* low-density non-crystalline InGaZnO4 (mass density 5.53 g/cm³), In atom (bonded to 5 O; to 6 O without the defect; 3.66 Å from the defect) at an O vacancy holding two H (charge 0; as two H on metals; the missing O was bonded to 2 In and 2 Zn; nearest metals In at 2.0 Å, Zn at 2.2 Å, In at 2.3 Å, Zn at 2.5 Å and Zn at 3.5 Å): HSE06 on r²SCAN geometries (remark: such values missed their lab check, which had only other elements; a learned potential made the glass) ¹¹⁵In quadrupolar coupling constant C_Q -304 MHz